Computed values

GAM run on InAl3P4 (Cm) finished: V/N = 21.7 Å³/atom
r2SCAN run on Ca6ZrSe8 (Fm-3m) (remark: without LO-TO splitting) finished: maximum zone-center phonon frequency (no LO-TO splitting) = 263 cm^-1
MACE-MPA-0 (machine-learned potential) run on TiTa3C2P2 (P3m1) finished: formation energy = -0.85 eV per atom
rVV10 run on Ba2SnI6 (C2/m) finished: V/N = 46.2 Å³/atom